Task: estimate the PBEsol ΔSCF on r2SCAN geometries result for the S_N–Be_Al center in wurtzite AlN (charge 0, atom: S with 1 Be at 2.12 Å and 3 Al at 2.20 to 2.24 Å, part of the defect) (remark: such values missed their lab check, which had only other elements).
Answer: S 2p XPS chemical shift vs. S on the N site (q = +1) -0.84 eV